- KSrSmBr₆ (P3̄1c): r²SCAN+rVV10 E_f -2.18 eV per atom
- HoCuPb (P6₃mc): r²SCAN optical absorption per unit volume of a small spherical particle in water between 400 and 700 nm 12 μm²/μm³, optical absorption per unit volume of a small spherical particle in water between 700 and 1350 nm 2.6 μm²/μm³
- CsCa(CO₃)F (P6̄2m): r²SCAN modulus of rigidity 28.0 GPa, Young's modulus 71.6 GPa, Poisson's ratio 0.28, ρ 3.70 g/cc, bulk modulus −V(∂P/∂V) 54.3 GPa, elastic anisotropy (universal index) 0.15
- Mg₃₀ZnCrO₃₂ (P4/mmm): r²SCAN+U shifted to the HSE06 gap static index of refraction (electronic only) 1.70, high-frequency dielectric constant 2.89, refractive index at 589 nm 1.72, long-wavelength birefringence 0.000, birefringence Δn at 589 nm 0.001, threshold energy for direct absorption of 1 per micrometer 6.06 eV
- Ti8CuC4 (C2/m): r²SCAN reflectance at 450 nm 41 %, reflectance at 550 nm 41 %, reflectance at 633 nm 47 %, reflectance at 650 nm 48 %
- CsKPtP2 (Cmcm): r²SCAN+rVV10 shifted to the HSE06 gap static index of refraction (electronic only) 2.74, high-frequency dielectric constant 7.51, refractive index at 589 nm 3.72, long-wavelength birefringence 0.559, birefringence Δn at 589 nm 1.816, threshold energy for direct absorption of 1 per micrometer 2.06 eV
- C22H36F8I2N2O2 (P-1): HSE06 largest sphere-integrated N moment magnitude 0.25 μB, largest sphere-integrated O moment magnitude 0.23 μB
- Y₂MgNi₉ (R3m): r²SCAN d ln M/d ln V 1.56, bulk modulus −V(∂P/∂V) 147 GPa
- VW₂ (I4/mmm): r²SCAN bulk modulus K 280 GPa
- La₂Pt₄Ga₃Si (P4̄m2): r²SCAN La-site V_zz 3.54 ×10²¹ V/m², asymmetry parameter of the electric field gradient at La 0.05, La NQCC (absolute value) 17.6 MHz, highest La NQR frequency 3.78 MHz, Si-site V_zz -1.69 ×10²¹ V/m², asymmetry parameter of the electric field gradient at Si 0.00
- RbK3(TeO3)2 (P-3): HSE06 computed smallest direct gap 4.93 eV, computed E_g (with SOC) 4.73 eV, computed minimum vertical band gap in the presence of SOC 4.92 eV
- Ba₃Mn₂MoO₉ (P3̄m1): r²SCAN Curie temperature (Tc) 356 K, magnetic transition temperature (MFA) 720 K, paramagnetic Curie–Weiss temperature 720 K, energy width of the spin-wave spectrum 187 meV
- Ti₆ZnTe₂ (P6̄2m): r²SCAN ε_1 at 633 nm -0.12, imaginary part of the dielectric function at 633 nm 22
- Ba₂HgTe₂F₂ (P4̄m2): r²SCAN+rVV10 Ba-site V_zz 6.71 ×10²¹ V/m², asymmetry parameter of the electric field gradient at Ba 0.67, Ba NQCC (absolute value) 38.3 MHz, highest Ba NQR frequency 20.5 MHz, Te-site V_zz -36.6 ×10²¹ V/m², asymmetry parameter of the electric field gradient at Te 0.55
- HgGe₂Br₄ (Cm): r²SCAN+rVV10 shifted to the HSE06 gap n (λ = 589 nm, E at 58° to c) 2.39, index of refraction at 32° to the a-axis for a wavelength of 589 nm 2.75, refractive index n_b at 589 nm 3.27
- Rb₃MoF₆ (P2₁/c): r²SCAN+U hull distance 0.0 meV per atom, ρ 3.94 g/cc
- FrPbCl₃ (P4/mbm): r²SCAN+rVV10 average QTAIM atomic volume of Fr 45.7 Å3, average QTAIM atomic volume of Pb 23.2 Å3, average QTAIM atomic volume of Cl 35.6 Å3
- Pt₂InGa (P2₁/m): r²SCAN ω_p 6.11 eV, square root of the mean-square Fermi velocity 10.0 ×10⁵ m/s, ρλ 14.2 ×10⁻¹⁶ Ω m², lowest plasma frequency ω_p 4.80 eV, maximum plasma frequency 6.93 eV, figure of merit ρλ along the optimal transport axis 11.2 ×10⁻¹⁶ Ω m²
- LiHo₃Ge₂O₈F₂ (C2/c): r²SCAN electron effective mass 0.51 m_e
- serrabrancaite (MnPO₄·H₂O): r²SCAN+U shifted to the HSE06 gap static index of refraction (electronic only) 1.75, high-frequency dielectric constant 3.07, refractive index at 589 nm 1.79, long-wavelength birefringence 0.166, birefringence Δn at 589 nm 0.184, Abbe no. 27
- Cs₂PaBr₅Cl (I4mm): r²SCAN+rVV10 electron effective mass 7.90 m_e
- Cs₂RbSmF₆ (P2₁/c): r²SCAN electron effective mass 0.50 m_e
- HfRhPdGa (F-43m): r²SCAN nearest-neighbour bond length d(Hf–Pd) 2.74 angstrom, nearest-neighbour bond length d(Hf–Rh) 2.74 angstrom, nearest-neighbour bond length d(Rh–Ga) 2.74 angstrom
- Lu₆Ge₄O₁₇ (P2/c): r²SCAN second-order elastic constant C46 8.7 GPa